First-principles data

With r2SCAN+DMFT on the frontier bands at 600 K, we obtain for tetragonal GeMoO₄ (space group I4₁md) an instantaneous local moment along one axis by DMFT on the frontier bands of 1.98 μB.

Calculations on orthorhombic SmCrO₃ (samarium orthochromite) (space group Pnma) with r2SCAN+DMFT on the frontier bands at 600 K (remark: 4f moments left out) yield an instantaneous local moment along one axis by DMFT on the frontier bands of 2.99 μB.

With r2SCAN+DMFT on the frontier bands at 600 K, we obtain for perovskite HoVO₃ (remark: 4f moments left out) an instantaneous local moment along one axis by DMFT on the frontier bands of 1.99 μB.

With r2SCAN+DMFT on the frontier bands at 600 K, we obtain for Ca2ScRuO6 (space group P21/c) (bands: r2scan, kelvin: 600) an instantaneous local moment along one axis by DMFT on the frontier bands of 2.99 μB.

With r2SCAN+DMFT on the frontier bands at 600 K, we obtain for SmVO3 (space group Pnma) (remark: 4f moments left out) an instantaneous local moment along one axis by DMFT on the frontier bands of 1.99 μB.

With r2SCAN+DMFT on the frontier bands at 600 K, we obtain for GaVO3 (space group P63/mmc) an instantaneous local moment along one axis by DMFT on the frontier bands of 2 μB.

With r2SCAN+DMFT on the frontier bands at 600 K, we obtain for RbCr4O8 (space group I4/m) an instantaneous local moment along one axis by DMFT on the frontier bands of 2.25 μB.

Calculations on triclinic AlVO₃ (space group P-1) (bands: r2scan, kelvin: 600) with r2SCAN+DMFT on the frontier bands at 600 K yield an instantaneous local moment along one axis by DMFT on the frontier bands of 2 μB.